formula & symmetry & case & functional & remark & mean density of states in a window of roughly ±0.4 eV centred on E_F [states/eV per atom] \\
\hline
intermetallic MgSc2Au & P4/mmm & - & DFT (LDA) & - & 0.798 \\
B2 TiRu & Pm-3m & Si substituting for Ti, 1 in 16 & HISS & - & 0.099 \\
niobium aluminum carbide (Nb4AlC2) & Cmcm & substitutional Sn on the Al site (Sn(Al)), on 1 of 4 sublattice sites & r2SCAN+SOC & - & 0.418 \\
palladium tin phosphide (Pd5SnP) & P4/mmm & substitutional Sb on the Sn site (Sb(Sn)), on 1 of 4 sublattice sites & DFT (LDA) & - & 0.439 \\
intermetallic Mg5Ag4Cu & P4/mmm & substitutional Zn on the Ag site (Zn(Ag)) (8-fold site), on 1 of 16 sublattice sites & DFT (PBEsol) & - & 0.273 \\
niobium diselenide & P63/mmc & substitutional Bi on the Se site (Bi(Se)) (site 2 of 2), on 1 of 32 sublattice sites & GFN1-xTB (tight binding) & doubtful: the cells may differ in a second way, such as a distortion that only some of them made, so their differences needn't come from the stated change & 0.989 \\
Y6As3TeS2 & C2/m & - & SOGGA & - & 0.338 \\
Sr2CaAu & Pnma & - & optB86b-vdW & - & 0.935 \\